[r2SCAN+D3(BJ)] LiYTe2 (space group R3m): mean atomic volume = 36 Å^3/atom